DFT results

We ran hybrid DFT (HSE06) on YTiZrIr2 (I-4m2) and found that its formation enthalpy is -0.88 eV atom⁻¹.

When TaVAl6 (Amm2) is calculated with PET-OMAD-S (machine-learned potential), the formation enthalpy is -0.29 eV atom⁻¹.

We ran DFT-PBEsol on AgInSn (C2/m) and found that its formation enthalpy is 0.04 eV atom⁻¹.

We ran PET-OMat-S (machine-learned potential) on tantalum phosphide (I4_1md) and found that its formation enthalpy is -0.92 eV atom⁻¹.

We ran DFT-PBEsol on V6CrRu (Cmmm) and found that its formation enthalpy is -0.18 eV atom⁻¹.

When Co8Ge (I4/mmm) is calculated with DFT (r2SCAN), the formation enthalpy is -0.01 eV atom⁻¹.

We ran DFT-PBEsol on Mg3Ag4Al (I4/mmm) and found that its formation enthalpy is -0.24 eV atom⁻¹.

When Mg3Sn3Se2Te4 (C2/m) is calculated with DFT-PBEsol, the formation enthalpy is -0.61 eV atom⁻¹.

We ran DFT (r2SCAN) on MgCd3Se2Te2 (P3m1) and found that its formation enthalpy is -0.77 eV atom⁻¹.

We ran DFT-PBEsol on NiCu3 (Pmm2) and found that its formation enthalpy is 0.02 eV atom⁻¹.

When LuBiSi2O7 (C2) is calculated with MACE-MPA-0 (machine-learned potential), the formation enthalpy is -2.87 eV atom⁻¹.

When Nb3S (Pm-3n) is calculated with PET-OMAD-S (machine-learned potential), the formation enthalpy is -0.24 eV atom⁻¹.

We ran hybrid DFT (HSE06) on Ag2In4BiSbS4 (C222) and found that its formation enthalpy is -0.33 eV atom⁻¹.

When HfCoIn5 (P4/mmm) is calculated with hybrid DFT (HSE06), the formation enthalpy is 0.00 eV atom⁻¹.

We ran RPA@r²SCAN on PbSrAsBr (R3m) and found that its formation enthalpy is -1.30 eV atom⁻¹.

When Hg5ZnSe5Te (Pmm2) is calculated with DFT (r2SCAN), the formation enthalpy is -0.30 eV atom⁻¹.

We ran TM on TaMnNiRh (I-4m2) (remark: doubtful: it includes the strain energy of another functional's geometry) and found that its formation enthalpy is -0.28 eV atom⁻¹.

We ran r²SCAN+rVV10 on ordered Hf0.5Zr0.5CuGa (P-6m2) (25% unlike-species pairs, P-6m2 ordering) and found that its formation enthalpy is -0.48 eV atom⁻¹.

We ran DFT-PBEsol on Ga5N2As2Sb (Cm) and found that its formation enthalpy is -0.11 eV atom⁻¹.

We ran PET-MAD-S 1.6 (machine-learned potential) on WMo4C3 (I4/mcm) and found that its formation enthalpy is 0.41 eV atom⁻¹.

We ran r²SCAN+D3(BJ) on C2H8Cl2N4Se2Zn (P-1) and found that its formation enthalpy is -0.42 eV atom⁻¹.

We ran PET-MAD-S 1.6 (machine-learned potential) on GeCl2F (I4/mmm) and found that its formation enthalpy is -1.29 eV atom⁻¹.

We ran hybrid DFT (HSE06) on SrLaAgSe3 (C2/m) and found that its formation enthalpy is -1.75 eV atom⁻¹.

When ZnInN (P4/nmm) is calculated with PET-MAD-S 1.6 (machine-learned potential) (remark: doubtful: it includes the strain energy of another functional's geometry), the formation enthalpy is 0.22 eV atom⁻¹.

We ran vdW-DF-C09 on Pb7Se3Te4 (R-3m) (14% unlike-species pairs, R-3m ordering) (remark: doubtful: it includes the strain energy of another functional's geometry) and found that its formation enthalpy is -0.49 eV atom⁻¹.

We ran BEEF-vdW on ZnVAlO4 (Imma) (spins ferromagnetic) (remark: doubtful: it includes the strain energy of another functional's geometry) and found that its formation enthalpy is -2.36 eV atom⁻¹.

We ran MS2 on MgAg2F8 (I422) (remark: doubtful: it includes the strain energy of another functional's geometry) and found that its formation enthalpy is -1.59 eV atom⁻¹.

When Ru5Pt4Mn (P4/mmm) is calculated with DFT (LDA) (remark: not the ground state; doubtful: it includes the strain energy of another functional's geometry), the formation enthalpy is 0.06 eV atom⁻¹.

When Y4LuP5 (I4/m) is calculated with vdW-DF2 (remark: doubtful: it includes the strain energy of another functional's geometry), the formation enthalpy is -1.69 eV atom⁻¹.

When Mg2LaSbO6 (R3) is calculated with DFT-PBEsol, the formation enthalpy is -2.57 eV atom⁻¹.

When Pd3AgCu4In4 (P3m1) is calculated with DFT (r2SCAN) (remark: doubtful: it includes the strain energy of another functional's geometry), the formation enthalpy is -0.18 eV atom⁻¹.

We ran AM05 on Hf2Pd3Au4 (C2/m) (remark: doubtful: it includes the strain energy of another functional's geometry) and found that its formation enthalpy is -0.64 eV atom⁻¹.